DFT results

DFT (r2SCAN) run on Mg2NiRh in P4/mmm, #123 finished: K_0 = 114 GPa
DFT (r2SCAN) run on ZrTa2Fe3 in P4/mmm, #123 finished: K_0 = 181 GPa
DFT (r2SCAN) run on Ba3Pd7Ag2 in R-3m, #166 finished: K_0 = 86 GPa
DFT (r2SCAN) run on Sc6PTe3S2 in C2/m, #12 finished: K_0 = 83 GPa
DFT (r2SCAN) run on Ca3Zn4Ge2 in C2/m, #12 finished: K_0 = 52 GPa
DFT (r2SCAN) run on Ag8AuZn2 in C2/m, #12 finished: K_0 = 109 GPa
DFT (r2SCAN) run on MgGaF5 in Immm, #71 finished: K_0 = 102 GPa
DFT (r2SCAN) run on La2PdPtO6 in C2/m, #12 finished: K_0 = 156 GPa